Simulation summary

Calculations on zinc-blende BeTe with optB88-vdW yield a C33 of 96.9 GPa, a C44 of 49.9 GPa and a C66 of 49.9 GPa. With AM05, we obtain for Heusler Ru2MnGa a unit-cell parameter a of 5.905 Å. Measurements on it find a = 5.992 Å (L21, 298 K).